DFT results

formula & space group & system & functional & result \\
\hline
8H-ZnS & P63mc & +1.5% uniaxial strain along [0001] & SevenNet-0 (machine-learned potential) & ΔE vs. the undeformed cell 1.471 meV per atom; uniaxial stress (tension positive) 1.560 GPa \\
ZnCdTe$_{2}$ & R3m & - & AM05 & theoretical electronic band gap 0.75 eV \\
RuHfPb$_{2}$O$_{6}$ & P4/mmm & - & DFT (PBEsol) & atomic volume 13.1 Å³/atom \\
MnGe$_{3}$SSe$_{3}$ & Pm & - & rev-vdW-DF2 & ⟨d$_{NN}$⟩ (Mn site, 3-fold coordination) 2.713 Å \\